Simulation summary

amorphous Hf2Si2O5N2 network, reaction Hf-O + HCl → Hf-Cl + H-O of one molecule with one Hf-O bond, at one 2.24 Å bond picked for a low transition state, with the attacked Hf bonded to 3 O and 2 N, and the leaving O to 1 Si and 2 Hf at angles of 110° and 112° to the bond, in the product | r2SCAN+rVV10 (remark: a learned potential made the glass; other bonds change too; the molecule falls apart with no barrier; the attacked bond doesn't fully break) | distance from the attacked Hf to the leaving O: 2.34 Å | distance from the attacked Hf to the molecule's Cl: 2.59 Å | distance from the molecule's Cl to the transferred H: 2.38 Å | distance from the leaving O to the transferred H: 0.98 Å